Simulation summary

- clean RuAl(110), surface Ru atom (bonded to 6 Al and 4 Ru, and to Cl of the adsorbate; 0.2 Å above the adsorbate-free surface's top heavy atom; one of 4 alike) beside intact adsorbed NbCl5, adsorbate coverage of 1.00 per nm²: r2SCAN+rVV10 (remark: at best metastable, as a reacted form is lower) length of the shortest ruthenium–aluminum bond 2.55 Å, max. Ru-Al bond distance 2.70 Å, shortest Ru–Ru bond 2.99 Å, longest Ru–Ru bond length 3.12 Å, d(Ru–Cl_ads) 2.39 Å
- dissociation of adsorbed AlCl2F into adsorbed AlClF and Cl on the Al/Co-terminated CoAl(110) surface: harmonic transition-state theory on RPBE//rev-vdW-DF2 log10(k1/s⁻¹), forward step, T = 200 °C 11.7, log10(k1/s⁻¹), forward step, T = 300 °C 11.9, log10(k1/s⁻¹), forward step, T = 400 °C 12.0, log10 of the site-normalized backward rate constant in s⁻¹ at unit coverages, 300 °C 10.1, reactive sticking coefficient at 300 °C (log10) 0.0
- atomic H adsorbed on Mo(321) precovered with 9.0 Cl per nm², 1.11 nm² cell: RPBE//rev-vdW-DF2 (remark: the same calculation in rev-vdW-DF2 missed its lab check on clean surfaces) ΔEf (vs. H2(g)) -0.26 eV, adsorption energy difference from the bare surface (positive if weaker) 0.42 eV
- gas-phase dissociative electron attachment e⁻ + SnH2(OMe)2 → SnH(OMe)2 + H⁻: ωB97M-V//ωB97X-D3(BJ) (remark: not checked against measurements) thermodynamic threshold (T = 0 K) 2.31 eV
- α-quartz SiO2 [P3221], C on Si's site next to interstitial O, charge -1, spin 1/2, about C1 symmetry, nucleus: Si with 5 O at 1.64 to 1.84 Å, 1.64 Å from the atom with the most spin: DFT-HSE06 (remark: this charge is never the stable one; the isotropic part lacks core polarization) A_iso(²⁹Si) 47.2 MHz, anisotropic ²⁹Si hyperfine constant b (A∥ = a + 2b) -1.11 MHz
- 4H-silicon carbide [P6_3mc], Zn interstitial (Zn_i), 4H, q = +2: DFT-PBEsol on-site IFC of Zn (softest axis) 20.3 eV/Å², on-site force constant of Zn along the intermediate principal axis 20.3 eV/Å², Zn self-force constant along the stiffest principal axis 20.6 eV/Å²
- XeF2 adsorbed on hydroxylated α-Al2O3(0001), with 15.3 bridging OH per nm², coverage 0.73 per nm², intact: HSE06-D3//r2SCAN+rVV10 (remark: not checked against measurements) E_ads (negative for stable adsorption) -0.59 eV
- hydroxylated m-HfO2(-111) (2.3 terminal OH and 2.3 μ-OH per nm²), band of the symmetric Si-C stretch of CH3 bonded to Si (one mode per cell) at the reacting site after the step O-H* + SiMe3(NMe2) → O-SiMe3* + HNMe2, slab model with a cell area of 1.3 nm²: DFT-PBEsol (remark: not checked against measurements; the product may have lower forms) IR band intensity per simulation cell (electric field along the surface normal) 0.2 km/mol
- AlMe3 adsorbed on Si(110), with one H on each top Si atom, coverage 0.80 per nm², intact: HSE06-D3//r2SCAN+rVV10 (remark: not checked against measurements; counts from the monomer, though the vapour can be largely dimers) E_ads (negative for stable adsorption) -0.55 eV
- N_O defect in a-In-Ga-O (In/Ga = 1/5), at the position of a host O atom formerly bound to Ga (1.84 Å), Ga (1.84 Å) and Ga (1.92 Å): DD-PBE0 (remark: a learned potential made the glass; not checked against measurements, and a related check on crystals missed; one site in one model) incorporation energy of ½N2 into the O vacancy (initial charge 0, final charge -1, Fermi energy at the CBM, negative if exothermic) -1.65 eV, incorporation energy of ½N2 into the O vacancy (initial charge +2, final charge -1, Fermi energy at the CBM, negative if exothermic) -4.40 eV
- decomposition of adsorbed Ru(CO)2 to adsorbed Ru(CO) and adsorbed CO on the Ru(10-15) surface: rev-vdW-DF2 (remark: this method missed its lab check) transition-state energy relative to the adsorbed reactant 0.05 eV
- Ge–Si bond oxidation in GeH(SiH3)2-SiH3 (SiGe model cluster) by aqueous HO2⁻, extra explicit H2O: 3, etchant: 1 mol/L, reaction type: multistep oxidation: B3LYP-D4/C-PCM (remark: this method missed its lab check; ωB97M-V's barriers for Ge and SiGe are far above those from measured etch rates) Gibbs free energy rise ΔG (25 °C, between the two barrier-defining points of ωB97M-V) 49.3 kJ mol⁻¹
- gas-phase ion-pair formation e⁻ + InMe2(PH3) → InMe(PH3)⁺ + CH3⁻ + e⁻: ωB97M-V//ωB97X-D3(BJ) (remark: not checked against measurements) thermodynamic threshold (T = 0 K) 7.99 eV
- wet-chemical scission of the hafnium silicate model compound Hf(OH)3–OSi(OH)3 at its Hf–O linkage by HF combined with H3O⁺ in aqueous medium, 3 additional explicit water molecules, 1 M preassociated etchant, incoming ligand binds to the metal first: ωB97M-V/SMD//B3LYP-D4 (remark: this method missed its lab check; the change with temperature is unreliable; the metal has fewer neighbors than in many solids, so may react far more easily than its film; the metal may hold too few waters; ωB97M-V's barriers on metals are below measured ones; forms with a further bridge, which can be much lower, were left out) effective activation Gibbs energy at 80 °C (maximum rise above the lowest preceding minimum, reactants included) 65.0 kJ mol⁻¹, log10 of the reaction rate per bond in 1/s from the Eyring equation at 80 °C with the preassociated etchant complex at 1 M 3.2
- one chromium atom on an unsupported 1H-phase NbS2 monolayer with one sulfur vacancy on the upper side, adsorbed state for incidence from below: rev-vdW-DF2 Bader effective charge of Cr, positive for electron loss 0.90 e, minimum Cr–S separation 2.19 Å, minimum Cr–Nb separation 2.86 Å
- β1-NiZn [P4/mmm]: DFT-r2SCAN (remark: not checked against measurements) electron-phonon coupling strength λ 0.126, transport e-ph coupling strength in the a direction, λtr,a 0.137, transport electron-phonon coupling strength λtr for current along c 0.157, logarithmically averaged phonon energy ħω_log 16.5 meV